Calculated properties

* Si4 Ti1 W1 (#12): PET-MAD-S 1.6 (machine-learned potential) lowest optical phonon at the zone centre (negative if imaginary) 204.6 cm⁻¹